DFT results

## Bi12SiO20 (I23)
LAK results
stiffness matrix element C33: 120 GPa
stiffness matrix element C44: 20.5 GPa
stiffness matrix element C66: 20.5 GPa
expt.: C44 = 24.7 GPa (cubic, single crystal, 298 K)

## Gd4GaSbS9 (Aea2)
DFT (LDA) results
spin moment per Gd atom: 6.86 μB

## lacunar spinel AlS8V4 (F-43m, no. 216)
r²SCANh results
computed lowest direct bandgap: 1.16 eV

## Mo
r²SCAN+rVV10 results
magnetic moment per atom: 0.00 Bohr magnetons per atom